Relaxed structures from a DFT study of a Ga dangling bond (backed by three N) near the interface of SiO2 on the polar faces of Al0.25Ga0.75N

They can include metastable forms and reference structures, such as a clean host or a free molecule. Learned potentials proposed many of the starting structures, and made any amorphous part.

A reaction's end (Al20Ga59H6N75O73Si33), relaxed in r2SCAN:
266
Lattice="11.4786 0 0 -0.4415 11.4701 0 0.8757 -0.6175 24.9292" pbc="T T T"
N 2.262 8.835 0.422
N 8.46 7.175 0.485
N 4.584 11.052 0.56
N 9.366 4.151 0.654
N 6.209 4.888 0.72
N 3.261 5.71 0.689
N 0.124 6.44 0.672
N 5.39 7.924 0.658
N 1.839 0.408 0.837
N 7.187 1.896 0.84
N 0.997 3.387 0.818
N 10.719 9.558 0.816
N 7.746 10.314 0.812
N 10.337 1.129 0.905
N 4.096 2.691 0.93
Ga 7.997 5.399 1.238
Ga 1.884 7.022 1.242
Ga 10.26 7.707 1.214
Ga 4.058 9.288 1.195
Ga 6.755 0.078 1.325
Ga 3.705 0.842 1.287
Ga 11.117 4.692 1.312
Ga 7.181 8.509 1.293
Al 1.013 10.06 1.263
Al 0.556 1.652 1.436
Ga 8.973 2.387 1.381
Ga 2.748 3.969 1.402
Al 4.984 6.166 1.353
Al 9.447 10.849 1.408
Ga 5.873 3.163 1.476
N 7.994 5.441 3.218
N 4.967 6.211 3.25
N 1.933 7.005 3.224
N 10.235 7.714 3.187
N 7.117 8.478 3.234
N 4.065 9.217 3.192
N 1.06 9.977 3.175
N 6.731 0.083 3.271
N 3.684 0.848 3.257
N 0.587 1.641 3.296
N 8.931 2.401 3.32
N 2.768 3.992 3.331
N 11.129 4.684 3.253
N 9.401 10.789 3.279
N 5.868 3.2 3.385
Ga 0.125 6.473 3.85
Al 5.381 7.978 3.845
Ga 10.737 9.495 3.836
Ga 1.908 0.323 3.854
Ga 10.28 1.121 3.899
Ga 7.167 1.868 3.944
Ga 4.08 2.649 3.923
Ga 0.992 3.434 3.923
Ga 9.353 4.204 3.902
Al 6.278 4.969 3.901
Al 3.223 5.74 3.886
Ga 8.473 7.214 3.866
Al 2.34 8.75 3.855
Ga 7.617 10.268 3.889
Ga 4.531 11.013 3.891
N 1.889 0.331 5.798
N 10.267 1.111 5.828
N 0.954 3.445 5.849
N 9.4 4.208 5.846
N 6.28 4.965 5.792
N 3.189 5.746 5.785
N 0.145 6.441 5.819
N 8.474 7.234 5.814
N 5.367 8.014 5.753
N 2.358 8.725 5.778
N 10.721 9.503 5.782
N 7.57 10.301 5.84
N 7.145 1.831 5.876
N 4.069 2.643 5.859
N 4.551 10.997 5.854
Ga 3.656 0.835 6.449
Ga 0.563 1.627 6.432
Ga 8.932 2.396 6.435
Al 11.14 4.689 6.437
Al 1.885 6.968 6.403
Ga 10.255 7.723 6.419
Al 4.094 9.242 6.423
Ga 1.008 10.014 6.413
Ga 9.375 10.78 6.407
Al 6.715 0.081 6.455
Ga 5.852 3.18 6.471
Ga 2.739 3.954 6.45
Ga 8.034 5.452 6.495
Ga 4.962 6.233 6.492
Ga 7.129 8.495 6.467
N 6.702 0.099 8.349
N 11.139 4.662 8.318
N 1.885 6.943 8.302
N 4.125 9.213 8.336
N 9.367 10.773 8.34
N 3.617 0.868 8.406
N 0.587 1.583 8.365
N 8.925 2.384 8.353
N 5.823 3.219 8.42
N 2.774 3.908 8.381
N 7.99 5.429 8.444
N 10.217 7.741 8.36
N 7.086 8.469 8.429
N 1.001 10.065 8.383
N 5.013 6.227 8.479
Al 1.877 0.362 8.94
Ga 10.257 1.105 8.94
Al 4.077 2.668 8.942
Ga 0.077 6.454 8.922
Ga 2.334 8.733 8.891
Ga 7.158 1.898 9.009
Ga 1.001 3.392 9.047
Ga 9.376 4.161 9.012
Ga 10.68 9.511 8.978
Ga 7.591 10.274 8.97
Ga 4.512 11.016 8.997
Al 6.278 4.94 9.118
Ga 3.23 5.661 9.079
Ga 8.46 7.219 9.077
Al 5.375 7.989 9.125
N 10.243 1.107 10.848
N 4.087 2.652 10.773
N 11.586 6.488 10.844
N 2.288 8.703 10.85
N 1.871 0.36 10.88
N 9.385 4.104 10.931
N 7.611 10.284 10.89
N 7.224 1.893 10.957
N 0.931 3.295 10.966
N 3.173 5.742 11.048
N 8.482 7.221 11.02
N 10.69 9.543 10.969
N 4.468 10.98 11
N 6.282 4.921 11.08
N 5.314 8.064 11.091
Al 1.832 6.942 11.199
Ga 3.667 0.928 11.294
Ga 1.007 10.03 11.285
Ga 6.718 0.107 11.513
Al 0.495 1.555 11.509
Al 8.979 2.362 11.536
Ga 5.781 3.073 11.545
Ga 11.177 4.659 11.498
Ga 9.351 10.828 11.466
Ga 7.164 8.52 11.646
Ga 8.118 5.396 11.672
Ga 10.267 7.716 11.702
Al 3.916 9.277 11.681
Ga 4.933 6.207 11.766
Ga 2.699 3.79 12.057
O 11.711 0.964 13.133
O 5.247 2.135 13.127
O 9.287 2.136 13.239
O 11.37 5.163 13.238
H 10.485 7.884 13.21
O 2.987 9.446 13.221
O 6.916 -0.087 13.295
O 8.676 5.293 13.405
O 7.528 8.903 13.411
O 5.12 6.265 13.611
O 9.094 11.037 13.671
Si 10.3 1.082 13.907
Si 7.531 10.395 13.986
Si 10.083 5.26 14.182
Si 5.502 2.256 14.674
Si 3.157 9.189 14.819
O 6.515 3.472 14.947
Si 4.355 6.343 15.011
O 3.294 5.08 15.089
O 3.381 7.624 15.087
O 4.476 10.047 15.145
O 10.203 4.014 15.224
O 10.15 6.559 15.197
O 10.664 1.458 15.447
O 3.861 2.525 15.4
O 5.775 1.014 15.65
O 1.229 3.223 15.618
O 7.075 10.47 15.55
Si 2.717 3.792 15.801
O 1.916 9.575 15.815
Si 11.118 2.94 15.964
Si 5.561 10.893 15.954
H 3.83 1.858 16.109
O 7.903 5.538 16.055
Si 7.292 4.036 16.258
O 5.287 6.417 16.368
Si 9.071 6.673 16.373
O 8.7 8.256 16.604
O 10.942 9.71 16.708
O 8.295 2.92 16.85
Si 1.01 9.429 17.165
O 3.002 3.876 17.361
O 6.114 4.174 17.373
Si 9.507 9.408 17.432
O 5.208 10.615 17.488
O 10.792 3.035 17.562
Si 5.755 5.706 17.772
O 9.634 6.213 17.825
O 8.6 10.727 17.754
O 1.104 7.977 17.937
Si 9.271 2.932 18.16
O 1.51 10.579 18.223
O 7.067 6.249 18.6
Si 3.205 4.666 18.752
O 4.486 5.659 18.759
O 9.941 8.912 18.918
Si 5.526 -0.389 19.026
O 9.13 1.574 19
O 1.913 5.6 18.965
Si 8.599 5.777 18.998
Si 8.576 0.065 19.11
O 4.546 0.917 19.098
O 8.794 4.163 19.116
Si 1.457 7.119 19.293
O 7.004 0.116 19.392
Si 1.757 -0.336 19.748
O 3.459 3.454 19.765
O 2.147 1.224 19.922
O 4.573 9.771 19.851
O 2.695 7.882 19.994
Si 3.634 1.88 20.066
O 11.27 10.89 20.184
O 11.693 6.883 20.326
Si 10.057 9.835 20.255
O 9.034 6.5 20.365
O 8.747 10.754 20.392
Si 3.354 9.159 20.738
O 2.245 10.336 20.799
Si 10.316 7.128 21.133
O 10.216 8.721 21.39
O 4.366 1.918 21.491
O 5.758 -0.259 22.083
O 3.662 8.686 22.263
Si 5.239 1.161 22.6
O 10.181 6.463 22.637
O 6.159 8.624 23.122
O 5.329 4.168 23.207
O 1.554 7.304 23.198
O 10.159 1.905 23.35
O 8.765 4.105 23.34
O 11.482 4.236 23.258
O 2.735 4.706 23.3
O 6.442 1.929 23.369
O 7.403 6.25 23.374
O 8.173 -0.57 23.538
O 1.517 0.877 23.459
O 4.678 6.595 23.503
O 8.734 8.326 23.523
Si 2.676 8.385 23.54
Ga 5.99 10.354 23.515
O 1.968 9.864 23.635
O 10.309 10.354 23.597
O 4.093 0.665 23.712
Ga 7.005 3.72 23.71
Ga 1.164 5.565 23.652
Si 8.957 6.744 23.678
Si 10.187 3.451 23.767
Si 4.185 5.068 23.817
Si 6.144 7.226 23.811
Ga 11.252 0.595 23.859
Si 2.683 -0.055 24.007
Si 8.837 9.853 23.972
H 8.022 1.252 24.744
H 1.9 2.758 24.722
H 11.54 9.032 24.724
H 5.063 2.122 24.848

A reaction's end (Al20Ga59H6N75O73Si33), relaxed in r2SCAN:
266
Lattice="11.4786 0 0 -0.4415 11.4701 0 0.8757 -0.6175 24.9292" pbc="T T T"
N 2.273 8.823 0.426
N 8.468 7.16 0.484
N 4.595 11.04 0.563
N 9.377 4.139 0.658
N 6.218 4.875 0.724
N 3.271 5.699 0.69
N 0.134 6.429 0.672
N 5.398 7.912 0.66
N 1.848 0.396 0.844
N 7.197 1.885 0.845
N 1.007 3.376 0.822
N 10.726 9.542 0.821
N 7.754 10.305 0.822
N 10.347 1.118 0.909
N 4.105 2.678 0.933
Ga 8.006 5.386 1.237
Ga 1.894 7.01 1.239
Ga 10.267 7.691 1.212
Ga 4.068 9.277 1.194
Ga 6.763 0.066 1.327
Ga 3.714 0.828 1.283
Ga 11.128 4.681 1.31
Ga 7.191 8.496 1.289
Al 1.022 10.047 1.259
Al 0.566 1.64 1.437
Ga 8.984 2.375 1.382
Ga 2.759 3.957 1.4
Al 4.994 6.154 1.351
Al 9.457 10.837 1.408
Ga 5.883 3.15 1.478
N 8.006 5.426 3.221
N 1.944 6.988 3.226
N 10.246 7.697 3.188
N 7.128 8.462 3.234
N 4.077 9.201 3.195
N 1.071 9.96 3.175
N 6.743 0.067 3.276
N 3.696 0.832 3.26
N 0.598 1.626 3.299
N 8.943 2.386 3.323
N 2.779 3.976 3.333
N 11.141 4.669 3.255
N 4.977 6.195 3.251
N 9.414 10.774 3.281
N 5.879 3.185 3.39
Al 5.394 7.963 3.842
Ga 10.748 9.478 3.832
Ga 1.918 0.306 3.85
Ga 10.292 1.104 3.899
Ga 7.18 1.853 3.941
Ga 4.091 2.632 3.921
Ga 1.004 3.419 3.922
Ga 9.365 4.189 3.902
Al 6.289 4.955 3.898
Al 3.234 5.724 3.884
Ga 0.136 6.458 3.85
Ga 8.484 7.199 3.867
Al 2.351 8.733 3.852
Ga 7.63 10.251 3.887
Ga 4.542 10.996 3.889
N 1.9 0.311 5.798
N 10.281 1.09 5.832
N 9.414 4.19 5.848
N 6.294 4.951 5.793
N 3.201 5.726 5.786
N 0.155 6.423 5.824
N 8.488 7.219 5.818
N 5.381 7.995 5.752
N 2.37 8.704 5.777
N 10.734 9.483 5.779
N 7.586 10.281 5.843
N 7.16 1.813 5.876
N 4.083 2.622 5.864
N 0.967 3.425 5.851
N 4.565 10.977 5.858
Al 6.733 0.062 6.449
Ga 3.665 0.811 6.442
Ga 0.576 1.608 6.433
Ga 8.948 2.377 6.433
Ga 2.751 3.934 6.446
Al 11.154 4.67 6.438
Al 1.897 6.947 6.402
Ga 10.268 7.709 6.425
Al 4.105 9.219 6.417
Ga 1.019 9.991 6.408
Ga 9.393 10.758 6.41
Ga 5.87 3.164 6.46
Ga 8.05 5.437 6.492
Ga 4.973 6.217 6.488
Ga 7.141 8.477 6.469
N 6.725 0.08 8.346
N 11.157 4.636 8.322
N 1.898 6.915 8.303
N 4.137 9.183 8.33
N 9.391 10.747 8.345
N 3.627 0.837 8.406
N 0.601 1.562 8.371
N 8.942 2.364 8.354
N 5.845 3.204 8.413
N 2.789 3.88 8.382
N 8.009 5.416 8.443
N 10.233 7.728 8.37
N 7.094 8.45 8.435
N 1.015 10.036 8.373
N 5.022 6.208 8.481
Al 1.878 0.322 8.935
Ga 10.27 1.08 8.944
Al 4.101 2.639 8.913
Ga 0.086 6.432 8.923
Ga 2.342 8.709 8.888
Ga 7.177 1.879 8.998
Ga 1.017 3.366 9.049
Ga 9.391 4.143 9.01
Ga 10.709 9.495 9.008
Ga 7.617 10.251 8.97
Ga 4.535 10.982 8.969
Al 6.297 4.933 9.105
Ga 3.241 5.635 9.069
Ga 8.475 7.208 9.083
Al 5.384 7.967 9.133
N 4.14 2.598 10.743
N 10.259 1.09 10.85
N 11.59 6.464 10.844
N 2.304 8.656 10.838
N 1.876 0.319 10.875
N 9.4 4.086 10.927
N 7.64 10.264 10.888
N 7.242 1.874 10.96
N 0.963 3.275 10.985
N 8.491 7.216 11.026
N 10.729 9.532 11.004
N 4.493 10.945 10.971
N 6.301 4.918 11.068
N 3.17 5.683 11.051
N 5.309 8.038 11.112
Ga 3.669 0.868 11.197
Al 1.838 6.906 11.192
Ga 1.06 9.992 11.393
Ga 6.742 0.074 11.484
Al 0.509 1.52 11.521
Al 9.004 2.346 11.541
Ga 5.832 3.076 11.478
Ga 11.183 4.641 11.511
Ga 9.376 10.812 11.503
Ga 8.142 5.389 11.674
Ga 10.28 7.702 11.713
Ga 7.168 8.51 11.658
Al 3.906 9.267 11.672
Ga 4.933 6.177 11.793
Ga 2.713 3.783 11.97
O 11.711 0.911 13.135
H 4.128 2.785 13.107
O 2.841 9.586 13.149
O 9.327 2.147 13.236
O 5.077 2.335 13.212
O 11.404 5.15 13.242
H 10.495 7.86 13.222
O 6.905 -0.025 13.271
O 8.719 5.305 13.394
O 7.476 8.94 13.416
O 5.061 6.126 13.628
O 9.068 11.048 13.688
Si 10.31 1.081 13.93
Si 7.482 10.435 13.996
Si 10.116 5.262 14.194
Si 3.108 9.301 14.755
Si 5.349 2.411 14.873
O 6.514 3.532 14.93
O 3.447 7.747 14.901
Si 4.268 6.363 15.011
O 4.399 10.216 15.017
O 10.211 4.02 15.229
O 3.097 5.233 15.19
O 10.176 6.571 15.194
O 3.854 2.736 15.36
O 10.676 1.472 15.458
O 6.99 10.493 15.544
O 5.823 1.103 15.645
O 1.23 3.244 15.648
O 1.912 9.592 15.821
Si 2.738 3.805 15.854
Si 5.481 10.982 15.922
Si 11.141 2.959 15.985
O 7.893 5.609 16.02
Si 7.283 4.107 16.235
O 5.205 6.473 16.369
Si 9.077 6.715 16.354
O 8.723 8.304 16.563
O 10.962 9.743 16.702
O 8.284 2.993 16.83
Si 1.019 9.45 17.179
O 6.102 4.242 17.348
O 2.957 3.937 17.424
Si 9.521 9.45 17.408
O 5.071 10.634 17.431
O 10.773 3.06 17.574
O 8.623 10.777 17.704
Si 5.712 5.761 17.762
O 9.611 6.259 17.816
O 1.107 7.987 17.932
Si 9.243 2.983 18.148
O 1.512 10.579 18.259
O 7.04 6.312 18.57
Si 3.193 4.701 18.8
O 4.476 5.7 18.788
O 9.933 8.955 18.901
Si 5.478 -0.372 18.978
O 9.069 1.621 18.977
Si 8.562 5.824 18.979
Si 8.558 0.098 19.054
O 4.538 0.947 19.128
O 8.763 4.212 19.106
O 1.905 5.632 19.063
O 6.981 0.09 19.291
Si 1.437 7.155 19.312
Si 1.754 -0.304 19.771
O 3.471 3.494 19.822
O 4.553 9.794 19.833
O 2.13 1.261 19.931
O 2.654 7.941 20.019
Si 3.622 1.911 20.08
Si 10.032 9.874 20.242
O 11.269 10.903 20.215
O 11.65 6.951 20.322
O 8.73 10.808 20.348
O 8.989 6.54 20.354
Si 3.345 9.204 20.747
O 2.255 10.398 20.839
Si 10.27 7.168 21.12
O 10.135 8.759 21.385
O 4.339 1.916 21.521
O 5.781 -0.255 22.073
O 3.671 8.714 22.27
Si 5.238 1.153 22.599
O 10.166 6.476 22.617
O 6.162 8.618 23.127
O 5.343 4.174 23.205
O 1.575 7.291 23.195
O 8.772 4.098 23.348
O 11.48 4.24 23.259
O 2.742 4.686 23.309
O 6.435 1.923 23.382
O 10.171 1.897 23.355
O 7.401 6.238 23.375
O 8.183 -0.576 23.548
O 1.529 0.868 23.47
O 4.673 6.594 23.506
O 8.725 8.315 23.548
Si 2.689 8.377 23.538
Ga 5.998 10.351 23.506
Ga 1.175 5.557 23.646
O 10.319 10.34 23.616
O 4.111 0.624 23.722
Ga 7.011 3.71 23.709
Si 8.956 6.732 23.676
O 1.955 9.844 23.659
Si 10.194 3.443 23.769
Si 4.191 5.061 23.816
Si 6.145 7.218 23.809
Ga 11.262 0.584 23.86
Si 2.689 -0.074 24.012
Si 8.844 9.844 23.981
H 8.031 1.24 24.749
H 1.912 2.744 24.725
H 11.548 9.019 24.73
H 5.081 2.108 24.85

A reaction's end (Al20Ga59H6N75O73Si33), relaxed in r2SCAN:
266
Lattice="11.4786 0 0 -0.4415 11.4701 0 0.8757 -0.6175 24.9292" pbc="T T T"
N 2.296 8.838 0.448
N 8.493 7.174 0.492
N 4.623 11.062 0.587
N 9.402 4.154 0.687
N 6.24 4.892 0.749
N 3.293 5.716 0.726
N 0.159 6.445 0.71
N 5.42 7.931 0.689
N 10.754 9.564 0.847
N 7.785 10.323 0.843
N 1.879 0.414 0.866
N 10.373 1.131 0.931
N 7.224 1.903 0.869
N 1.033 3.393 0.852
N 4.132 2.696 0.954
Ga 10.291 7.712 1.236
Ga 4.093 9.299 1.218
Ga 3.744 0.847 1.311
Ga 11.153 4.698 1.343
Ga 8.03 5.405 1.257
Ga 1.919 7.032 1.272
Ga 7.219 8.514 1.309
Al 1.051 10.065 1.285
Ga 6.792 0.083 1.352
Ga 9.013 2.39 1.409
Ga 2.785 3.973 1.431
Al 5.019 6.173 1.38
Al 9.485 10.854 1.44
Al 0.593 1.655 1.46
Ga 5.91 3.169 1.503
N 8.036 5.452 3.246
N 10.276 7.725 3.215
N 4.108 9.229 3.223
N 1.103 9.987 3.202
N 6.776 0.091 3.303
N 3.728 0.857 3.286
N 0.628 1.647 3.324
N 11.171 4.693 3.289
N 5.008 6.221 3.281
N 1.974 7.017 3.259
N 7.161 8.487 3.259
N 9.446 10.798 3.313
N 8.976 2.408 3.353
N 5.911 3.208 3.415
N 2.809 4 3.365
Ga 1.951 0.331 3.881
Ga 10.326 1.127 3.934
Ga 4.123 2.656 3.948
Ga 9.393 4.213 3.929
Al 6.321 4.979 3.924
Al 3.264 5.752 3.911
Ga 0.165 6.485 3.878
Ga 8.516 7.226 3.896
Al 5.426 7.992 3.868
Al 2.384 8.764 3.885
Ga 10.784 9.505 3.866
Ga 7.663 10.277 3.919
Ga 4.575 11.024 3.92
Ga 7.212 1.876 3.971
Ga 1.032 3.438 3.951
N 1.941 0.345 5.827
N 6.328 4.979 5.821
N 3.235 5.762 5.815
N 5.418 8.033 5.782
N 2.407 8.744 5.813
N 10.779 9.518 5.815
N 10.322 1.117 5.869
N 7.194 1.843 5.907
N 4.117 2.654 5.889
N 0.997 3.449 5.882
N 9.445 4.22 5.876
N 0.189 6.456 5.853
N 8.527 7.251 5.851
N 7.626 10.314 5.878
N 4.602 11.013 5.888
Al 1.93 6.989 6.425
Al 6.768 0.092 6.488
Ga 3.703 0.845 6.482
Ga 0.62 1.628 6.477
Ga 8.984 2.403 6.461
Ga 5.901 3.192 6.492
Ga 2.784 3.965 6.459
Al 11.186 4.703 6.458
Ga 8.083 5.469 6.521
Ga 5.014 6.253 6.506
Ga 10.307 7.749 6.463
Ga 7.179 8.512 6.5
Al 4.144 9.261 6.455
Ga 1.06 10.037 6.46
Ga 9.435 10.785 6.453
N 11.188 4.674 8.343
N 1.933 6.967 8.327
N 6.765 0.112 8.385
N 3.677 0.891 8.438
N 0.655 1.583 8.421
N 8.982 2.391 8.381
N 5.87 3.233 8.448
N 2.815 3.925 8.396
N 10.283 7.777 8.412
N 4.183 9.237 8.371
N 1.072 10.1 8.427
N 9.444 10.773 8.391
N 8.04 5.45 8.475
N 5.065 6.252 8.503
N 7.138 8.487 8.467
Al 4.121 2.682 8.946
Ga 0.123 6.47 8.948
Ga 2.385 8.765 8.924
Ga 10.315 1.108 8.979
Ga 7.213 1.915 9.029
Ga 1.036 3.397 9.042
Ga 9.422 4.171 9.025
Ga 3.278 5.691 9.037
Ga 7.664 10.288 9.008
Ga 4.565 11.049 9.033
Al 1.962 0.375 9.054
Al 6.325 4.957 9.138
Ga 8.521 7.247 9.11
Ga 10.784 9.543 9.081
Al 5.427 8.014 9.156
N 4.09 2.734 10.783
N 10.306 1.125 10.884
N 9.438 4.109 10.937
N 0.159 6.495 10.873
N 2.366 8.692 10.861
N 7.699 10.296 10.927
N 1.996 0.396 11.005
N 7.259 1.921 10.981
N 0.997 3.314 10.989
N 3.207 5.728 11.024
N 4.536 11.029 11.024
N 6.32 4.937 11.101
N 8.542 7.25 11.052
N 10.834 9.584 11.083
Al 1.88 6.959 11.196
N 5.348 8.085 11.151
Ga 6.799 0.119 11.529
Ga 3.808 1.009 11.515
Ga 11.203 4.678 11.527
Ga 9.439 10.837 11.542
Al 0.555 1.545 11.569
Al 9.025 2.374 11.564
Ga 5.823 3.088 11.584
Ga 1.184 10.058 11.584
Ga 2.752 3.897 11.661
Ga 8.165 5.413 11.666
Ga 10.336 7.746 11.75
Ga 7.223 8.545 11.693
Al 3.947 9.342 11.663
Ga 4.979 6.22 11.805
O 5.071 1.976 13.036
O 2.672 9.762 13.113
O 11.718 0.956 13.187
H 2.805 3.793 13.18
O 6.949 -0.059 13.3
O 9.312 2.134 13.257
O 11.395 5.145 13.267
H 10.544 7.858 13.264
O 8.697 5.263 13.382
O 7.528 8.917 13.464
O 4.991 6.035 13.632
O 9.092 11.038 13.751
Si 10.3 1.083 13.967
Si 7.506 10.412 14.05
Si 10.087 5.242 14.192
Si 5.206 2.276 14.646
O 3.277 7.704 14.606
Si 3.006 9.287 14.683
O 6.385 3.417 14.765
O 4.396 10.053 14.91
Si 4.139 6.365 14.961
O 3.733 2.724 15.146
O 10.153 4.004 15.224
O 2.994 5.24 15.248
O 10.102 6.555 15.179
O 10.629 1.461 15.503
O 5.613 1.024 15.572
O 6.923 10.479 15.571
O 1.154 3.242 15.684
Si 2.688 3.755 15.823
O 1.893 9.548 15.827
O 7.754 5.595 15.891
Si 5.376 10.921 15.861
Si 11.067 2.958 16.015
Si 7.121 4.08 16.062
O 5.04 6.6 16.331
Si 8.949 6.673 16.289
O 8.639 8.271 16.52
O 8.131 3.013 16.74
O 10.924 9.662 16.65
O 5.917 4.281 17.135
Si 0.971 9.396 17.17
O 2.973 3.785 17.393
Si 9.475 9.397 17.353
O 4.883 10.567 17.351
O 10.621 3.07 17.581
O 8.616 10.75 17.631
Si 5.582 5.777 17.659
O 9.464 6.184 17.747
O 1.071 7.934 17.912
Si 9.064 2.973 18.078
O 1.442 10.536 18.246
O 6.912 6.29 18.486
Si 3.127 4.614 18.749
O 4.38 5.648 18.722
Si 5.37 -0.455 18.905
O 8.879 1.594 18.879
Si 8.421 5.787 18.924
O 9.877 8.913 18.852
Si 8.473 0.043 18.962
O 1.82 5.541 18.976
O 4.484 0.894 19.11
O 8.569 4.173 19.066
O 6.898 -0.065 19.166
Si 1.376 7.066 19.277
Si 1.688 -0.368 19.77
O 3.396 3.439 19.814
O 4.449 9.73 19.791
O 2.1 1.183 19.969
O 2.598 7.817 20.02
Si 3.585 1.859 20.077
Si 9.954 9.843 20.189
O 11.191 10.873 20.186
O 8.893 6.504 20.289
O 11.568 6.888 20.268
O 8.657 10.786 20.271
Si 3.269 9.11 20.722
O 2.149 10.274 20.823
Si 10.181 7.126 21.057
O 10.044 8.72 21.328
O 4.346 1.892 21.499
O 5.792 -0.261 22.081
O 3.647 8.66 22.243
Si 5.254 1.157 22.591
O 10.102 6.455 22.563
O 5.349 4.175 23.241
O 1.554 7.314 23.243
O 6.153 8.635 23.159
O 11.483 4.277 23.286
O 2.755 4.702 23.346
O 6.455 1.931 23.367
O 10.203 1.914 23.382
O 8.783 4.101 23.383
O 7.401 6.251 23.399
O 1.553 0.88 23.496
O 4.684 6.604 23.54
Ga 6.022 10.373 23.525
O 8.209 -0.564 23.565
O 8.739 8.327 23.571
Si 2.7 8.381 23.552
O 10.344 10.348 23.616
O 4.136 0.652 23.734
Ga 7.022 3.712 23.73
Ga 1.192 5.573 23.683
Si 8.958 6.74 23.679
O 2.006 9.864 23.672
Si 10.212 3.459 23.798
Si 6.152 7.235 23.84
Ga 11.287 0.591 23.88
Si 4.206 5.072 23.852
Si 2.722 -0.054 24.034
Si 8.871 9.856 23.999
H 8.063 1.257 24.773
H 1.938 2.766 24.755
H 11.575 9.039 24.754
H 5.098 2.122 24.87
